rev-vdW-DF2 predicts that the band of the up-and-down vibration of H bonded to three Ru (16 modes per cell) on Ru(0001), with a full layer of H in fcc hollows (1.0 nm² cell) (remark: such values missed their lab check in r2SCAN+rVV10) has a harmonic wavenumber (intensity-weighted mean) of 1177 cm-1.
ωB97M-V//r²SCAN+rVV10 predicts that the etch step HBr(g) → Br (on 1 Ti) + H (on 1 O) (HBr splitting its H-Br bond, starting over Ti and O) on anatase TiO2(101) without adsorbates (1.16 nm² cell) (remark: not checked against measurements) has an adsorption energy before reaction (negative if bound) of -0.44 eV and a reaction energy (from the separated reactants to the product) of -1.07 eV.